Calculated properties

## (100) Pt2Si2Y surface (space group P4/nmm), 8.4 Å thin film
rev-vdW-DF2 results
remark: doubtful
N(E) within ~0.2 eV of EF: 0.343 states/eV per atom

## Al3GePd3Pt (space group R3)
DFT-PBEsol results
ΔEf: -0.84 eV atom⁻¹

## (100) IrO4Rh surface (space group Cmmm), 9.6 Å thin film
DFT-PBE results
N(E) within ~0.2 eV of EF: 0.727 states/eV per atom

## zinc-blende GaP (space group F-43m), (110) surface, 13.5 Å film
HSE06@PBE results
theoretical band gap: 1.59 eV
observed: bulk GaP (F-43m): band gap = 2.26 eV (approximate)